DFT results

| Compound | Space group | System | Functional | Remark | Result |
|---|---|---|---|---|---|
| Pb$_4$CdSTe$_4$ | No. 166 | at 6 GPa | r²SCAN | without LO-TO splitting | ω$_{max}$(Γ) 213 1/cm |
| Au$_2$Ga$_2$Se$_3$Te | No. 5 | - | r²SCAN | - | hole effective mass (harmonic mean over directions) 0.151 m0 |
| HfIr$_2$Cu | No. 123 | - | optPBE-vdW | without LO-TO splitting | ω$_{max}$(Γ) 196 1/cm |
| AlY2LuO6 | P3m1 | - | PBEsol | without LO-TO splitting | ω$_{max}$(Γ) 673 1/cm |